HgPbCl$_6$ in R$\bar{3}$ was studied in PET-MAD-S 1.6+D3(BJ) (machine-learned potential), where its lowest optical phonon at the zone centre (negative if imaginary) equals 41.63 cm⁻¹. Within MACE-MPA-0 (machine-learned potential), BaLaTe2 in R-3m is found to have a lowest optical phonon at the zone centre (negative if imaginary) of 78.58 cm⁻¹. Ga$_2$AlPAs$_2$ in I$\bar{4}$m2 (+1.6% biaxial strain in the (001) plane) was studied in DFT (r2SCAN), where its lowest optical phonon at the zone centre (negative if imaginary) equals 93.09 cm⁻¹, its mean lattice thermal conductivity at 300 K equals 42.49 W/(m K), its lattice thermal conductivity across the c axis at 300 K equals 48.29 W/(m K) and its mean lattice thermal conductivity at 300 K with a single isotope of each element equals 43.58 W/(m K). Within DFT (r2SCAN), Hg$_2$Zn$_3$Se$_2$Te$_3$ in R3m is found to have a lowest optical phonon at the zone centre (negative if imaginary) of 14.88 cm⁻¹, a mean lattice thermal conductivity at 300 K of 0.766 W/(m K), a lattice thermal conductivity across the c axis at 300 K of 0.994 W/(m K) and a mean lattice thermal conductivity at 300 K with a single isotope of each element of 0.774 W/(m K). Within HISS, CsBaBr$_3$ in Pnma is found to have a lowest optical phonon at the zone centre (negative if imaginary) of 16.47 cm⁻¹. Within DFT (PBEsol), rhombohedral gadolinium oxyfluoride is found to have a lowest optical phonon at the zone centre (negative if imaginary) of 99.59 cm⁻¹. Within r2SCAN+D3(BJ), ZrTe$_2$ (zirconium ditelluride) in R$\bar{3}$m (at 4.5 GPa) is found to have a lowest optical phonon at the zone centre (negative if imaginary) of 106.6 cm⁻¹. Within PET-OMat-S (machine-learned potential), MgCu4Al in F-43m (on the lattice of MgCu4In) is found to have a lowest optical phonon at the zone centre (negative if imaginary) of 67.71 cm⁻¹. RhPdCuAl in F$\bar{4}$3m (+1% biaxial strain in the (111) plane) was studied in DFT (PBEsol), where its lowest optical phonon at the zone centre (negative if imaginary) equals 169.6 cm⁻¹. WB$_2$ (tungsten diboride) in R$\bar{3}$m was studied in DFT (PBEsol), where its lowest optical phonon at the zone centre (negative if imaginary) equals 138.9 cm⁻¹. FeCr$_2$S$_4$ (iron chromium sulfide) in C2/m (-1.6% biaxial strain in the (001) plane) was studied in DFT (r2SCAN), where its lowest optical phonon at the zone centre (negative if imaginary) equals 130.7 cm⁻¹. Ta$_2$Co in I4/mcm (-2% biaxial strain in the (001) plane) was studied in hybrid DFT (HSE06), where its lowest optical phonon at the zone centre (negative if imaginary) equals 105.7 cm⁻¹. In$_6$P$_2$AsSb$_3$ in P3m1 was studied in DFT-LDA, where its lowest optical phonon at the zone centre (negative if imaginary) equals 24.23 cm⁻¹. Mg2Pd2Al in Immm (+0.5% uniaxial strain along [001]) was studied in hybrid DFT (HSE06), where its lowest optical phonon at the zone centre (negative if imaginary) equals 75.20 cm⁻¹. BaN2 in C2/c (on the lattice of RaN2) was studied in PET-MAD-S 1.6 (machine-learned potential), where its lowest optical phonon at the zone centre (negative if imaginary) equals 56.75 cm⁻¹. Within DFT (PBEsol), BaCa4Cd in P4/mmm is found to have a lowest optical phonon at the zone centre (negative if imaginary) of 37.81 cm⁻¹. Within DFT (r2SCAN), RhPt2Pd in P4/mmm is found to have a lowest optical phonon at the zone centre (negative if imaginary) of 80.68 cm⁻¹. Within PET-OMat-S (machine-learned potential), ZrTaW$_2$Ge$_2$ in P4mm (on the lattice of ZrTaV2Ge2) is found to have a lowest optical phonon at the zone centre (negative if imaginary) of 91.43 cm⁻¹. MgZnHg$_4$Se$_4$Te$_2$ in Cm (at 4 GPa) was studied in PET-MAD-S 1.6 (machine-learned potential), where its lowest optical phonon at the zone centre (negative if imaginary) equals 14.00 cm⁻¹. MgVI$_4$ in R$\bar{3}$m was studied in DFT-LDA, where its lowest optical phonon at the zone centre (negative if imaginary) equals 23.62 cm⁻¹. KLi$_2$P in R3m was studied in DFT (PBEsol), where its lowest optical phonon at the zone centre (negative if imaginary) equals 69.21 cm⁻¹. Within DFT (PBEsol), MgZrO$_3$ (magnesium zirconate) in R$\bar{3}$ is found to have a lowest optical phonon at the zone centre (negative if imaginary) of 172.2 cm⁻¹, a mean lattice thermal conductivity at 300 K of 8.478 W/(m K), a lattice thermal conductivity across the c axis at 300 K of 8.475 W/(m K) and a mean lattice thermal conductivity at 300 K with a single isotope of each element of 8.596 W/(m K). Within DFT (PBEsol), ordered Cd$_{0.8}$Hg$_{0.2}$Te in R3m (+4.5% shear strain between [11-20] and [0001]) is found to have a lowest optical phonon at the zone centre (negative if imaginary) of 17.40 cm⁻¹. Within hybrid DFT (HSE06), Hg$_2$Mg$_4$S$_3$Se$_3$ in P3m1 is found to have a lowest optical phonon at the zone centre (negative if imaginary) of 21.08 cm⁻¹.